{"compound": "ZnGe2O5", "space_group": "C2/c", "method": "HSE06 hybrid DFT", "energy of formation [eV/atom]": -1.64}
{"compound": "Hf3SnS8", "space_group": "P2", "method": "PBEsol+D3(BJ)-ATM", "energy of formation [eV/atom]": -1.31}
{"compound": "BaIn2P2", "space_group": "R-3m", "method": "r2SCAN meta-GGA", "energy of formation [eV/atom]": -0.76}
{"compound": "ordered Ge0.4Si0.6", "space_group": "R-3m", "method": "HSE06 hybrid DFT", "remark": "doubtful: it includes the strain energy of another functional's geometry", "energy of formation [eV/atom]": 0.02}
{"compound": "MgCdSi2Sb2As2", "space_group": "C2", "method": "PET-OMAD-S (machine-learned potential)", "energy of formation [eV/atom]": -0.06}
{"compound": "Hg3Zn2SeTe4", "space_group": "R3m", "method": "r2SCAN meta-GGA", "energy of formation [eV/atom]": -0.33}
{"compound": "half-Heusler TaCoSn", "space_group": "F-43m", "method": "RPA@r²SCAN", "energy of formation [eV/atom]": -0.31}
{"compound": "NbTaSnSe6", "space_group": "P3m1", "method": "HSE06 hybrid DFT", "remark": "doubtful: it includes the strain energy of another functional's geometry", "energy of formation [eV/atom]": -0.69}
{"compound": "Cs2SnHgCl6", "space_group": "R-3", "method": "PET-OMAD-S (machine-learned potential)", "energy of formation [eV/atom]": -1.38}
{"compound": "In3Sc2Au2Zn", "space_group": "P-4m2", "method": "DFT (PBEsol)", "energy of formation [eV/atom]": -0.43}
{"compound": "LaIrZn", "space_group": "P-6m2", "method": "DFT (PBEsol)", "energy of formation [eV/atom]": -0.48}
{"compound": "SrAuSi", "space_group": "P63/mmc", "method": "WC", "energy of formation [eV/atom]": -0.68}
{"compound": "La2ZnSi", "space_group": "Amm2", "method": "PET-OMAD-S (machine-learned potential)", "energy of formation [eV/atom]": -0.55}
{"compound": "Sr2CdSn3", "space_group": "Cm", "method": "vdW-DF-cx", "remark": "doubtful: it includes the strain energy of another functional's geometry", "energy of formation [eV/atom]": -0.56}
{"compound": "Mg5HgSe4Te2", "space_group": "P3m1", "method": "r²SCAN+rVV10", "energy of formation [eV/atom]": -1.10}
{"compound": "AgScSe2", "space_group": "I-42d", "method": "AM05", "energy of formation [eV/atom]": -0.92}